DFT results

crystal; symmetry; functional; cell volume per atom [Å³ per atom]
Li7BiO6; #146; PET-OMAD-S (machine-learned potential); 9.8
B2PN; #115; DFT (LDA); 8.5